Simulation summary

| crystal | space group | system | method | result |
|---|---|---|---|---|
| Mg2Pt3O8 | No. 186 | - | GGA-PBEsol | formation energy -1.25 eV per atom |
| BaCaCr2O6 | No. 123 | spin polarisation off | GGA-PBE | density of states within about 0.2 eV of the Fermi level 0.581 states/eV per atom |